Within LDA, TaSe2 in P-6m2 (-3% biaxial strain in the (0001) plane) is found to have a density of states within about 0.4 eV of the Fermi level of 0.663 states/eV per atom.